Computed values

crystal, system, method, remark, desorption energy of the gaseous product [eV]
a-SiO2 (4.1 F/nm²), "etch step (*O)SiF3 + NF3(g) → *ONF2 + SiF4(g) (NF3 breaking the last Si-O back bond; once the site has reacted with 1 HF), reacting Si initially has nearest neighbors F at 1.56, 1.57 and 1.57 Å and O at 1.61 Å and loses its bond to the one at 1.61 Å, 1.45 nm² cell", rev-vdW-DF2//r2SCAN+rVV10, "not checked against measurements; a better way to the gas may need less; one patch of a glass that a learned potential made; one site of one small amorphous model; the surface is metastable, as it has a lower form", 0.23